HSE06 ΔSCF on r2SCAN+rVV10 geometries predicts that a surface Zn atom (bonded to 3 O, and to N of the adsorbate; level with the adsorbate-free surface's top heavy atom; one of 2 alike) beside the adsorbed product of the step Zr(NMe2)4 → Zr(NMe2)3* + NMe2* on bare wurtzite ZnO(10-10) (coverage 0.75 per nm²) (remark: its lab check passed, but had no case like this; the product may have lower forms) has a ΔBE(Zn 2p3/2) vs. the substrate peak of 0.57 eV.